Computed values

## MgCdTe2 (Pmmn), 4 + 4 superlattice
PBEsol results
near-Fermi-level density of states (DOS, window half-width ≈ 0.4 eV): 0.355 states/eV per atom

## hafnium titanium carbide HfTiC (R-3m), (2,2) superlattice
r²SCAN results
near-Fermi-level density of states (DOS, window half-width ≈ 0.4 eV): 0.444 states/eV per atom

## TaPd5 intermetallic (C2/m)
LAK results
near-Fermi-level density of states (DOS, window half-width ≈ 0.4 eV): 0.484 states/eV per atom

## cadmium mercury sulfide CdHgS2 (P4/nmm), (2,2) superlattice
MS-B86bl results
near-Fermi-level density of states (DOS, window half-width ≈ 0.4 eV): 0.304 states/eV per atom

## nickel antimonide Ni3Sb (Pm-3m)
r²SCAN results
near-Fermi-level density of states (DOS, window half-width ≈ 0.4 eV): 0.757 states/eV per atom

## 1T-vanadium ditelluride
r²SCAN+rVV10 results
near-Fermi-level density of states (DOS, window half-width ≈ 0.4 eV): 0.713 states/eV per atom
spin polarization around the Fermi energy: 72.26 %
highest spin moment of any atom: 1.585 μB

## Y2Ir2Zn (Immm)
vdW-DF-cx results
near-Fermi-level density of states (DOS, window half-width ≈ 0.4 eV): 0.519 states/eV per atom

## zinc germanium phosphide (ZnGeP2) (R3m)
r²SCAN results
near-Fermi-level density of states (DOS, window half-width ≈ 0.4 eV): 0.108 states/eV per atom

## Mn2FeIr2CoGa2 (P-4m2)
LDA results
near-Fermi-level density of states (DOS, window half-width ≈ 0.4 eV): 0.779 states/eV per atom
spin polarization around the Fermi energy: 65.73 %
highest spin moment of any atom: 2.870 μB

## LaAg2AlIn intermetallic (I4mm), (1,1) superlattice
PBEsol results
near-Fermi-level density of states (DOS, window half-width ≈ 0.4 eV): 0.618 states/eV per atom

## Ti2CdAu intermetallic (P2_1/m), (4,4) superlattice
rMS-RPBEl results
near-Fermi-level density of states (DOS, window half-width ≈ 0.4 eV): 0.688 states/eV per atom

## yttrium germanide YGe2 (I4_1/amd)
r²SCAN results
near-Fermi-level density of states (DOS, window half-width ≈ 0.4 eV): 0.340 states/eV per atom

## Pt10InPb intermetallic (Pmmm)
PBEsol results
near-Fermi-level density of states (DOS, window half-width ≈ 0.4 eV): 0.851 states/eV per atom

## BaCaPt4Bi2Sb2 (P21/m), 2 + 2 superlattice
LDA results
near-Fermi-level density of states (DOS, window half-width ≈ 0.4 eV): 0.493 states/eV per atom

## RhSnPb intermetallic (Cmce), (1,1) superlattice
SCAN results
near-Fermi-level density of states (DOS, window half-width ≈ 0.4 eV): 0.429 states/eV per atom

## Ir2Co2SiGe (P4/nmm), (2,2) superlattice
PBEsol results
near-Fermi-level density of states (DOS, window half-width ≈ 0.4 eV): 1.167 states/eV per atom
spin polarization around the Fermi energy: -12.91 %
highest spin moment of any atom: 0.551 μB